First-principles data

Task: estimate the r2SCAN result for a (100)-oriented surface of tetragonal Ni2YbSi2 (space group I4/mmm) (7.8 Å thin film).
Answer: work function 4.19 eV

Q: What does r2SCAN+SOC give for a (0001)-oriented surface of rhombohedral Sn2Pd4Mg (space group R-3m) (7.2 Å thin film)?
A: The work function is 4.29 eV.

Task: estimate the PBEsol result for a (10-10)-oriented surface of trigonal RhKTe2 (space group P-3m1) (10.6 Å thin film).
Answer: work function 4.00 eV

Task: estimate the PBEsol result for a (010) surface slab of Sn5In (t_film ≈ 14 Å, surface ∥ parent {110}_tet, Ge replacing the outermost Sn).
Answer: work function 4.51 eV

Q: What does r2SCAN give for a (001)-oriented surface of orthorhombic RuV11 (space group Immm) (12.5 Å thin film)?
A: The work function is 4.86 eV.

Q: What does LDA give for a (010) surface slab of Mo2V (t_film ≈ 11 Å, surface ∥ parent {110}_cubic, outermost V → Cr)?
A: The work function is 4.80 eV.

Task: estimate the HISS result for a (100)-oriented surface of tetragonal Au4LaBa (space group I-4m2) (8.4 Å thin film).
Answer: work function 3.07 eV

Task: estimate the PBEsol result for a (10-10) surface slab of SnTi6Sb2 (thickness t ≈ 12 Å (ordered-cell indices), Hf substitution at the outermost Ti sites) (remark: doubtful: the cells may be in different spin or electronic states, so their differences needn't come from the stated change).
Answer: work function 3.93 eV

Q: What does r2SCAN give for a (100)-oriented surface of tetragonal CuYAs2 (space group I4/mmm) (9.6 Å thin film)?
A: The work function is 4.37 eV.

Q: What does HSE06 give for a (001)-oriented surface of monoclinic RhMg2Ca8 (space group C2/m) (13.4 Å thin film)?
A: The work function is 2.89 eV.

Task: estimate the LDA result for the (10-10) surface of Zr2NiP2 (space group P63/mmc) (9.7 Å film).
Answer: work function 3.62 eV

Q: What does HSEsol give for a (100)-oriented surface of tetragonal In2AuBaGe (space group I4mm) (4.7 Å thin film)?
A: The work function is 3.68 eV.

Task: estimate the vdW-DF2 result for a (001)-oriented surface of orthorhombic Al2ZnCu3 (space group Imma) (6.3 Å thin film).
Answer: work function 4.83 eV

Task: estimate the PBEsol result for a (110)-oriented surface of tetragonal Sn2Ir2Ca (space group P4/nmm) (8.7 Å thin film).
Answer: work function 4.23 eV

Q: What does r2SCAN give for a (10-10) film of Sr2Zn6Ga3 (about 13 Å thick (on the ordered crystal's own axes), with Al for the outermost Ga)?
A: The work function is 3.35 eV.

Task: estimate the SOGGA result for a (0001)-oriented surface of rhombohedral Au2PdMg4 (space group R-3m) (21.9 Å thin film).
Answer: work function 3.42 eV

Q: What does r2SCAN+rVV10 give for a (111)-oriented surface of cubic Ga2Sc6N (space group Fm-3m) (20.1 Å thin film)?
A: The work function is 3.90 eV.

Task: estimate the r2SCAN result for a (110)-oriented surface of tetragonal VW2Ta2C5 (space group I4/mmm) (8.7 Å thin film).
Answer: work function 3.93 eV

Q: What does PBEsol give for a (110)-oriented surface of orthorhombic In4ZnBa (space group Cmcm) (4.5 Å thin film)?
A: The work function is 3.43 eV.

Q: What does HSEsol give for a (010) surface slab of Ni2V4P3 (film thickness ca. 10 Å, Miller–Bravais indices {10-10} in the hexagonal parent, W substitution at the outermost V positions)?
A: The work function is 4.33 eV.

Q: What does BEEF-vdW give for a (100)-oriented surface of tetragonal AuZr8 (space group I4/mmm) (4.8 Å thin film)?
A: The work function is 3.56 eV.

Q: What does r2SCAN+D3(BJ) give for As substituting for Se (site 3 of 10) in a sheet of Hf2Sn2PtSe10 (10% As)?
A: The work function is 5.78 eV.

Q: What does r2SCAN give for a (10-11)-oriented surface of rhombohedral Co6Ru (space group R-3) (8.3 Å thin film)?
A: The work function is 4.46 eV.

Q: What does PBEsol give for a (110)-oriented surface of cubic NiTiSb (space group F-43m) (6.2 Å thin film)?
A: The work function is 4.34 eV.

Q: What does HISS give for a (10-10)-oriented surface of hexagonal Laves phase ReBe2 (7.5 Å thin film)?
A: The work function is 4.71 eV.

Task: estimate the r2SCAN+D4 result for a (010)-oriented surface of monoclinic GaAg2S3 (space group Cc) (6.0 Å thin film).
Answer: work function 6.35 eV